DFT results

crystal	symmetry	system	functional	remark	result
ScN	P42/mnm	-	HISS	-	max. Γ phonon freq. (computed cell) 704.8 cm⁻¹
tetragonal MgS	I$\bar{4}$m2, No. 119	in the MnS lattice	HSE06	-	max. Γ phonon freq. (computed cell) 349.4 cm⁻¹
L12 SnPd$_{3}$	-	-	SevenNet-0 (machine-learned potential)	-	max. Γ phonon freq. (computed cell) 177.5 cm⁻¹
tetragonal Mn$_{2}$NiCo	P4/mmm, No. 123	-	PET-OMat-S (machine-learned potential)	-	max. Γ phonon freq. (computed cell) 284.4 cm⁻¹; energy of mixing ΔE$_{mix}$ (reference states: NiMn and CoMn, both in space group Pm$\bar{3}$m) -1.440 meV atom⁻¹
Ga4In2N2SbAs3	P1	-	r2SCAN	-	max. Γ phonon freq. (computed cell) 600.0 cm⁻¹; energy of mixing ΔE$_{mix}$ (reference states: Ga$_{2}$InNSb$_{2}$ and Ga$_{2}$InNAs$_{2}$, both in space group Imm2) 15.12 meV atom⁻¹
monoclinic NbZrTa$_{4}$	P2/m, No. 10	-	PET-OMAD-S (machine-learned potential)	-	max. Γ phonon freq. (computed cell) 173.3 cm⁻¹; energy of mixing ΔE$_{mix}$ (reference states: Ta$_{2}$Nb and Ta$_{2}$Zr, both in space group I4/mmm) 21.04 meV atom⁻¹
orthorhombic SnO	Pca2$_{1}$, No. 29	-	rVV10	-	max. Γ phonon freq. (computed cell) 479.6 cm⁻¹
HfO2	Pbcn	-	r2SCAN	doubtful: two programs disagree under PBEsol	max. Γ phonon freq. (computed cell) 786.8 cm⁻¹